DFT results

[PBE+U] spinel HgCr₂S₄ (remark: without LO-TO splitting): highest optical phonon frequency at Γ = 353 cm⁻¹